Calculated properties

[r²SCAN] La2WMoN6 [R3, no. 146]: volume = 13.1 Å³ per atom